First-principles data

| Crystal | Symmetry | Case | Theory | Remark | Result |
|---|---|---|---|---|---|
| TaTiN2 | Imm2 | +3% biaxial strain in the (010) plane, other dimensions held | PBEsol | - | density of states within about 0.2 eV of the Fermi level 0.732 states/eV per atom; mean Fermi velocity 2.292 10⁵ m/s; energy relative to the unstrained cell 41.33 meV/atom; mean in-plane stress, positive in tension 20.26 GPa |
| PtPdSi₂ | No. 26 | -3% biaxial strain in the (001) plane, other dimensions held | RPBE | doubtful: the k-mesh, or the interpolation on it, may be too coarse | density of states within about 0.2 eV of the Fermi level 0.246 states/eV per atom |
| Ge₃C | No. 156 | - | GFN1-xTB (tight binding) | - | density of states within about 0.2 eV of the Fermi level 0.112 states/eV per atom |
| ZnSiN₂ | No. 187 | - | WC | - | density of states within about 0.2 eV of the Fermi level 0.274 states/eV per atom; mean Fermi velocity 5.155 10⁵ m/s |
| Cd₂WC₂ | No. 44 | - | PBE | doubtful | density of states within about 0.2 eV of the Fermi level 0.179 states/eV per atom |
| Ag2PtZn | P4/mmm | - | PBE | - | density of states within about 0.2 eV of the Fermi level 0.318 states/eV per atom |
| Cs₂LiInI₆ | No. 123 | - | r2SCAN+D4 | doubtful | density of states within about 0.2 eV of the Fermi level 0.096 states/eV per atom |
| TaW4C5 | P-6m2 | +1.5% biaxial strain in the (0001) plane | PBEsol | - | density of states within about 0.2 eV of the Fermi level 0.268 states/eV per atom; energy relative to the unstrained cell 12.12 meV/atom; mean in-plane stress, positive in tension 12.06 GPa |
| MoTiN2 | P-6m2 | - | PBE | - | density of states within about 0.2 eV of the Fermi level 0.601 states/eV per atom; mean Fermi velocity 2.534 10⁵ m/s |
| SnP3 | R-3m | - | r²SCAN | - | density of states within about 0.2 eV of the Fermi level 0.215 states/eV per atom |
| Hf₃MoC₄ | No. 221 | - | PBEsol | - | density of states within about 0.2 eV of the Fermi level 0.345 states/eV per atom; shear modulus (Hill average) 196.6 GPa; Young's modulus (Hill average) 477.2 GPa; elastic constant C11 590.4 GPa; elastic constant C12 121.3 GPa; elastic constant C44 174.7 GPa |
| RbMnTe₂ | No. 119 | - | LDA | - | density of states within about 0.2 eV of the Fermi level 0.430 states/eV per atom; mean Fermi velocity 3.810 10⁵ m/s; spin polarisation near the Fermi level 95.14 %; largest spin moment on one atom 3.927 μB |
| MnFe₃Ni₄ | No. 10 | +0.75% biaxial strain in the (001) plane | AM05 | - | density of states within about 0.2 eV of the Fermi level 0.960 states/eV per atom; spin polarisation near the Fermi level 10.47 %; largest spin moment on one atom 2.487 μB |
| TiTaCSi | No. 160 | - | vdW-DF | - | density of states within about 0.2 eV of the Fermi level 0.609 states/eV per atom; mean Fermi velocity 4.259 10⁵ m/s |
| Ge₃Si₂C | No. 44 | at 5 GPa | PBE | - | density of states within about 0.2 eV of the Fermi level 0.086 states/eV per atom |
| 15R-SiC | - | - | PBE | - | density of states within about 0.2 eV of the Fermi level 0.149 states/eV per atom |
| IrPt2NiSi4 | Pm | +3% biaxial strain in the (100) plane, other dimensions held | r²SCAN | - | density of states within about 0.2 eV of the Fermi level 0.256 states/eV per atom |
| TiMoS₃Se | No. 156 | -1% uniaxial strain along [11-20] | LDA | - | density of states within about 0.2 eV of the Fermi level 0.225 states/eV per atom; energy relative to the unstrained cell 0.804 meV/atom; uniaxial stress, positive in tension -1.332 GPa |
| Ga₂NP | No. 156 | -4.5% biaxial strain in the (0001) plane | PBE | - | density of states within about 0.2 eV of the Fermi level 0.099 states/eV per atom; energy relative to the unstrained cell 49.18 meV/atom; mean in-plane stress, positive in tension -11.27 GPa |
| HgI | No. 216 | - | rev-vdW-DF2 | - | density of states within about 0.2 eV of the Fermi level 0.829 states/eV per atom; mean Fermi velocity 3.593 10⁵ m/s; energy relative to the I4/mmm structure 329.4 meV/atom |
| B₄N₃Sb | No. 25 | - | r2SCAN+D3(BJ) | - | density of states within about 0.2 eV of the Fermi level 0.271 states/eV per atom |
| Te | No. 12 | - | LDA | doubtful | density of states within about 0.2 eV of the Fermi level 0.357 states/eV per atom |
| Ag8S | Immm | started as Imm2 | LDA | - | density of states within about 0.2 eV of the Fermi level 0.185 states/eV per atom; energy relative to the Immm structure 0.000 meV/atom |
| EuIn₂As₂ | No. 194 | +2% uniaxial strain along [1-100] | PBEsol | doubtful | density of states within about 0.2 eV of the Fermi level 0.255 states/eV per atom; spin polarisation near the Fermi level 83.65 % |